According to r²SCAN, Co2MgO4 (Pmmn) has an electron effective mass of 1.15 electron masses.

At the GLLB-SC level, ordered Mg0.5Zn0.5O (P3m1) ((0001) plane strained biaxially by +3%) shows an electron effective mass of 0.32 electron masses.